DFT results

We ran HSE06 on r2SCAN geometries on an O atom (bonded to 1 In, 2 Ga and 1 Zn; 3.13 Å from the defect) at interstitial H (charge -1; as H on metal; nearest metals In at 1.9 Å, In at 2.0 Å, Zn at 2.5 Å, Ga at 2.7 Å and Zn at 3.1 Å) in a-In–Ga–Zn–O with cation ratio In:Ga:Zn = 2:2:1 (remark: such values missed their lab check; a learned potential made the glass; usually not the lowest form at this charge; includes a lasting rearrangement of the glass) and found that its oxygen-17 quadrupolar coupling C_Q is -2.44 MHz.

When the gas-phase electron-impact dissociative ionization e + SiH2Cl → SiH2⁺ + Cl + 2e is calculated with CCSD(T)//ωB97X-D3(BJ) (remark: not checked against measurements), the thermochemical onset at 0 K is 12.73 eV.

When the reaction Hf(NMe2)4 → C8H23HfN4* + H* (by C-H scission; Hf(NMe2)4 = tetrakis(dimethylamido)hafnium) at a full inhibitor layer of ethanol (bound by EtOH → C2H5O* + ½ H2; 6.7 per nm²), less one molecule per cell, on bare W(110) slab (slab cell with a surface area of 1.48 nm²) is calculated with r2SCAN+rVV10 (remark: the reference layer relaxed to a lower form), the length of the reacting C–H bond in the transition-state structure is 1.89 angstrom, the length of the reacting H–W bond in the transition-state structure is 1.87 angstrom and the length of the reacting C–W bond in the transition-state structure is 3.02 angstrom.

We ran r2SCAN on amorphous In-Zn oxide (In:Zn = 1:5) (remark: a learned potential made the glass) and found that its mean In–O bond length, d(In–O) is 2.180 angstrom, its mean Zn–O bond length, d(Zn–O) is 2.002 angstrom, its average coordination number around In atoms is 5.36, its average coordination number around Zn atoms is 4.11 and its average coordination number around O atoms is 3.99.

We ran r2SCAN on one added water molecule (whole or as two hydroxyls) in amorphous In-Ga-Zn oxide (In:Ga:Zn = 2:1:1) (mean over sites beside voids, Fermi level at the conduction band minimum, against water vapour) (remark: a learned potential made the glass; not checked against measurements, and a related check on crystals missed; without dispersion) and found that its formation energy (charge 0, as two hydroxyls) is -1.20 eV and its formation energy (charge 0, as a whole molecule) is -0.68 eV.

We ran r2SCAN+rVV10 on AlMe3 adsorbed on GaN(10-10), with one F on each top Ga and one H on each top N (adsorbed as the whole molecule, 1.01 per square nanometre) (remark: at best metastable, as a reacted form is lower in r2SCAN+rVV10) and found that its adsorbate charge state from Bader charge analysis (net charge, electron gain negative) is 0.08 e and its change in vacuum level on adsorption is 0.30 eV.

We ran r2SCAN+rVV10 on rock salt AlN with Sc on 27.1% of the cation sites (stress-free, one quasi-random Al35Sc13N48 cell) and found that its mean net Bader charge of Al is 2.53 e, its mean net Bader charge of Sc is 1.89 e and its mean net Bader charge of N is -2.36 e.

When the decomposition step of surface-bound cyclic C(CH3)CH2CH2CH2CH to cyclic C(CH3)CH2CH2CHCH plus adsorbed H on Pt(111) is calculated with harmonic transition-state theory on optB88-vdW//rev-vdW-DF2 (remark: the same calculation in rev-vdW-DF2 missed its lab check on barriers), the log10 of the forward rate coefficient in s⁻¹ at 200 °C is 5.9, the log10 of the forward rate coefficient in s⁻¹ at 300 °C is 7.1, the log10 of the forward rate coefficient in s⁻¹ at 400 °C is 8.1, the common logarithm of the rate constant of the back reaction in s⁻¹ per site, at 300 °C and unit coverages is 4.7 and the base-10 logarithm of the reactive sticking coefficient at 300 °C is 0.0.